compound, space group, case, functional, remark, electron affinity [eV], observed
cubic strontium fluoride, -, "(110) surface plane, 12.2 Å film", DFT (r2SCAN), -, 0.48, -
monoclinic hafnia, -, "(001) surface plane, 5.2 Å film", HSEsol, "doubtful: the cells may differ in a second way, such as a distortion that only some of them made, so their differences needn't come from the stated change", 2.49, HfO2 (phase not stated): electron affinity = 2.5 eV
karrooite (magnesium dititanate), -, "(001) surface plane, 5.1 Å film", DFT (PBE), -, 3.30, -
Al2PSb, #160, "(11-20) surface plane, 8.2 Å film", SCAN, -, 4.27, -
Ba2Te3, #109, "(110) surface plane, 7.0 Å film", optB88-vdW, -, 3.65, -
LaTaO4, Cmc21, "(010) surface, 15.0 Å film", DFT (PBE), -, 2.80, -
indium monotelluride, #194, "isolated sheet, 2 layers", DFT (r2SCAN), -, 4.05, -
Rb2S, -, "(111) film, about 9 Å thick, with K for the outermost Rb", HSE06@PBE, -, 1.28, -
Cd2AsCl, #160, "(11-20) surface plane, 4.4 Å film", DFT (PBEsol), -, 3.74, -
TiSTe, -, "neutral titanium vacancy in a sheet, under +3% of biaxial strain in its plane, 36-atom cell", r²SCAN+D3(BJ)-ATM, doubtful, 5.34, -
wurtzite aluminum arsenide, -, "(11-20) surface plane, 12.1 Å film", PBE0@PBE, -, 3.27, "AlAs (zincblende, F-43m): electron affinity = 3.5 eV (298 K)"
Al2ScLaO6, #44, "(100) surface plane, 10.6 Å film", DFT (PBEsol), "doubtful: the cells may differ in a second way, such as a distortion that only some of them made, so their differences needn't come from the stated change", 2.12, -
chalcopyrite copper gallium diselenide, -, "(110) surface plane, 7.9 Å film", r²SCAN+D3(BJ), -, 3.85, CuGaSe2 (I-42d): electron affinity = 4 eV
AgNaO, #139, "(110) surface plane, 13.2 Å film", PBE+D3, -, 2.31, -
SnGeS2Se2, -, isolated sheet, DFT (PBEsol), doubtful, 5.71, -
GeSiN2O, #8, "(010) surface plane, 7.5 Å film", hybrid DFT (HSE06), -, 4.48, -
Zn3SSeTe, #8, "(010) surface plane, 8.2 Å film", DFT (PBE), -, 3.67, -
TiHfS2Se2, #6, "isolated sheet, 2 layers", rev-vdW-DF2, doubtful, 5.75, -
Al3PAs2, I-4m2, "(100) surface, 8.0 Å film", PBEsol+D3(BJ), -, 4.18, -
Al2GaAs3, #156, "(11-20) surface plane, 4.0 Å film", DFT (PBE), -, 3.48, -
SnGeTe2, #8, "(010) surface plane, 8.6 Å film", revPBE, -, 3.77, -
Ga2TeSe, #164, "isolated sheet, 3 layers", optB86b-vdW, doubtful, 4.19, -
galena (lead(II) sulfide), -, "(110) surface plane, 10.6 Å film", DFT (PBE), -, 4.28, PbS (Fm-3m): electron affinity = 4.6 eV (300 K)
ZrHfS4, -, isolated sheet, DFT (PBE), -, 5.24, -